crystal	space group	method	remark	ΔE_mix vs. R3m GeTi3O8 and R3m GeSn3O8 [meV atom⁻¹]
GeTiSn2O8	R3m	MS2	doubtful: it includes the strain energy of another functional's geometry	-11.96